{"compound": "ordered Ga0.8Al0.2P0.6As0.4", "space_group": "#44", "method": "PET-MAD-S 1.6+D3(BJ) (machine-learned potential)", "G_Hill [GPa]": 45.72, "VRH Young's modulus [GPa]": 113.9}
{"compound": "ordered K0.25Na0.75In0.5Al0.5", "space_group": "#115", "method": "PET-MAD-S 1.6 (machine-learned potential)", "G_Hill [GPa]": 14.62, "VRH Young's modulus [GPa]": 37.10, "maximum zone-centre phonon frequency ω_max of the modelled cell [cm⁻¹]": 222.2, "mixing enthalpy with respect to F-43m Na2InAl and F-43m K2InAl [meV atom⁻¹]": 23.24}
{"compound": "ordered Si0.25Ge0.75", "space_group": "#115", "method": "Tersoff (force field)", "G_Hill [GPa]": 57.42, "VRH Young's modulus [GPa]": 139.3, "alloy formation energy referenced to the Fd-3m phases of silicon and germanium [meV atom⁻¹]": 6.123, "isotropic Poisson ratio (VRH)": 0.213, "polycrystalline longitudinal elastic wave velocity vl [km s⁻¹]": 5.816, "polycrystalline transverse sound velocity [km s⁻¹]": 3.512}
{"compound": "CeZrO2S2", "space_group": "R3m", "method": "PBE+D3(BJ)", "G_Hill [GPa]": 21.32, "VRH Young's modulus [GPa]": 56.09, "elastic modulus C11 [GPa]": 137.1, "elastic modulus C12 [GPa]": 39.38, "elastic modulus C13 [GPa]": 26.25}
{"compound": "ordered BiSbS1.5Te1.5", "space_group": "#12", "method": "MACE-MPA-0+D3(BJ) (machine-learned potential)", "G_Hill [GPa]": 14.50, "VRH Young's modulus [GPa]": 37.46, "isotropic Poisson ratio (VRH)": 0.292}
{"compound": "MgZn4S2O3", "space_group": "#8", "method": "PBEsol", "G_Hill [GPa]": 35.50, "VRH Young's modulus [GPa]": 95.71, "maximum zone-centre phonon frequency ω_max of the modelled cell [cm⁻¹]": 532.8, "mixing enthalpy with respect to Imm2 MgZn4O5 and Imm2 MgZn4S5 [meV atom⁻¹]": 45.20, "isotropic Poisson ratio (VRH)": 0.348, "polycrystalline longitudinal elastic wave velocity vl [km s⁻¹]": 5.772}
{"compound": "ordered Sn0.5Si0.5O2", "space_group": "#47", "method": "r2SCAN", "G_Hill [GPa]": 124.9, "VRH Young's modulus [GPa]": 320.5, "isotropic Poisson ratio (VRH)": 0.283, "polycrystalline longitudinal elastic wave velocity vl [km s⁻¹]": 8.444, "polycrystalline transverse sound velocity [km s⁻¹]": 4.646, "Debye temperature from elastic wave velocities [K]": 713.7}
{"compound": "TaNbV2O8", "space_group": "P-1", "method": "CHGNet 0.3.0 (machine-learned potential)", "G_Hill [GPa]": 52.44, "VRH Young's modulus [GPa]": 143.2, "maximum zone-centre phonon frequency ω_max of the modelled cell [cm⁻¹]": 725.3, "isotropic Poisson ratio (VRH)": 0.365, "polycrystalline longitudinal elastic wave velocity vl [km s⁻¹]": 6.398, "polycrystalline transverse sound velocity [km s⁻¹]": 2.950}
{"compound": "LiCo3Fe3Si2Ge2", "space_group": "#160", "method": "PET-OMat-S (machine-learned potential)", "G_Hill [GPa]": 75.51, "VRH Young's modulus [GPa]": 195.3, "elastic modulus C11 [GPa]": 284.4, "elastic modulus C12 [GPa]": 120.2, "elastic modulus C13 [GPa]": 77.48, "elastic modulus C33 [GPa]": 301.2}
{"compound": "ordered Ga0.5Al0.5Sb0.25As0.75", "space_group": "#42", "method": "PET-MAD-S 1.6 (machine-learned potential)", "G_Hill [GPa]": 36.97, "VRH Young's modulus [GPa]": 92.68, "maximum zone-centre phonon frequency ω_max of the modelled cell [cm⁻¹]": 357.6, "mixing enthalpy with respect to P-4m2 GaAlAs2 and P-4m2 GaAlSb2 [meV atom⁻¹]": 19.37}
{"compound": "ordered HgSe0.25S0.75", "space_group": "#215", "method": "AM05", "remark": "doubtful", "G_Hill [GPa]": 11.69, "VRH Young's modulus [GPa]": 32.75, "isotropic Poisson ratio (VRH)": 0.400, "polycrystalline longitudinal elastic wave velocity vl [km s⁻¹]": 3.071, "polycrystalline transverse sound velocity [km s⁻¹]": 1.252, "Debye temperature from elastic wave velocities [K]": 140.3}
{"compound": "AgGaOS", "space_group": "#25", "method": "vdW-DF-cx", "G_Hill [GPa]": 15.28, "VRH Young's modulus [GPa]": 43.31}
{"compound": "zinc-blende Si0.5Ge0.5", "method": "PBE", "G_Hill [GPa]": 56.87, "VRH Young's modulus [GPa]": 135.9, "alloy formation energy referenced to the Fd-3m phases of germanium and silicon [meV atom⁻¹]": 27.58, "isotropic Poisson ratio (VRH)": 0.194, "polycrystalline longitudinal elastic wave velocity vl [km s⁻¹]": 6.290, "polycrystalline transverse sound velocity [km s⁻¹]": 3.874}
{"compound": "B1 aluminium nitride", "method": "SevenNet-0 (machine-learned potential)", "G_Hill [GPa]": 150.2, "VRH Young's modulus [GPa]": 380.3, "elastic modulus C11 [GPa]": 341.9, "elastic modulus C12 [GPa]": 235.0, "elastic modulus C44 [GPa]": 290.5, "isotropic Poisson ratio (VRH)": 0.266, "expt.": "AlN (P63mc): shear modulus = 130.8 GPa, Poisson's ratio = 0.24 (ceramic, 298 K, hot-pressed); AlN (hexagonal, P63mc): Young's modulus = 350 GPa (ceramic)"}
{"compound": "ordered Ga0.2Al0.8P0.4Sb0.6", "space_group": "#160", "method": "SevenNet-l3i5 (machine-learned potential)", "G_Hill [GPa]": 25.17, "VRH Young's modulus [GPa]": 65.54, "elastic modulus C11 [GPa]": 89.87, "elastic modulus C12 [GPa]": 36.16, "elastic modulus C13 [GPa]": 35.89, "elastic modulus C33 [GPa]": 101.2}
{"compound": "Fe3Co4", "space_group": "I4mm", "method": "EAM (force field)", "G_Hill [GPa]": 66.62, "VRH Young's modulus [GPa]": 178.8, "elastic modulus C11 [GPa]": 219.4, "elastic modulus C12 [GPa]": 173.8, "elastic modulus C13 [GPa]": 173.7, "elastic modulus C33 [GPa]": 221.5}
{"compound": "Ca2MgP2O8", "space_group": "#166", "method": "PBEsol", "G_Hill [GPa]": 25.86, "VRH Young's modulus [GPa]": 72.43, "elastic modulus C11 [GPa]": 197.7, "elastic modulus C12 [GPa]": 70.28, "elastic modulus C13 [GPa]": 73.74, "elastic modulus C33 [GPa]": 271.0}
{"compound": "MnFeGe2", "space_group": "#4", "method": "SevenNet-l3i5 (machine-learned potential)", "G_Hill [GPa]": 50.72, "VRH Young's modulus [GPa]": 137.1}
{"compound": "ordered Ga0.5Al0.5Sb0.75As0.25", "space_group": "#160", "method": "PBE", "G_Hill [GPa]": 30.62, "VRH Young's modulus [GPa]": 76.34, "elastic modulus C11 [GPa]": 95.16, "elastic modulus C12 [GPa]": 29.58, "elastic modulus C13 [GPa]": 25.15, "elastic modulus C33 [GPa]": 101.6}
{"compound": "ordered Mg0.5Cd0.5O", "space_group": "#123", "method": "SevenNet-l3i5 (machine-learned potential)", "G_Hill [GPa]": 60.43, "VRH Young's modulus [GPa]": 158.3, "mixing enthalpy with respect to Fm-3m MgO and Fm-3m CdO [meV atom⁻¹]": 142.1, "isotropic Poisson ratio (VRH)": 0.310, "polycrystalline longitudinal elastic wave velocity vl [km s⁻¹]": 6.136, "polycrystalline transverse sound velocity [km s⁻¹]": 3.219}
{"compound": "γ-copper monobromide", "space_group": "#216", "method": "GFN1-xTB (tight binding)", "G_Hill [GPa]": 11.71, "VRH Young's modulus [GPa]": 32.64, "elastic modulus C11 [GPa]": 60.08, "elastic modulus C12 [GPa]": 46.52, "elastic modulus C44 [GPa]": 16.89, "isotropic Poisson ratio (VRH)": 0.393, "expt.": "C11 = 43.5 GPa, C12 = 34.9 GPa, C44 = 14.7 GPa"}
{"compound": "GaB5Sb3As3", "space_group": "#8", "method": "MACE-MPA-0 (machine-learned potential)", "G_Hill [GPa]": 41.07, "VRH Young's modulus [GPa]": 108.7, "maximum zone-centre phonon frequency ω_max of the modelled cell [cm⁻¹]": 497.1, "mixing enthalpy with respect to Cm GaB5As6 and Cm GaB5Sb6 [meV atom⁻¹]": 57.25, "isotropic Poisson ratio (VRH)": 0.323, "calculated Vickers hardness (empirical relation) [GPa]": 6.201}
{"compound": "BiAsSb2S6", "space_group": "#8", "method": "rVV10", "G_Hill [GPa]": 9.60, "VRH Young's modulus [GPa]": 25.49, "maximum zone-centre phonon frequency ω_max of the modelled cell [cm⁻¹]": 311.2, "mixing enthalpy with respect to C2/m BiSbS3 and C2/m AsSbS3 [meV atom⁻¹]": 5.187, "isotropic Poisson ratio (VRH)": 0.328}
{"compound": "Ta2VC3", "space_group": "#71", "method": "PET-OMat-S (machine-learned potential)", "G_Hill [GPa]": 174.7, "VRH Young's modulus [GPa]": 437.7, "isotropic Poisson ratio (VRH)": 0.253, "polycrystalline longitudinal elastic wave velocity vl [km s⁻¹]": 6.715, "polycrystalline transverse sound velocity [km s⁻¹]": 3.863, "Debye temperature from elastic wave velocities [K]": 581.2}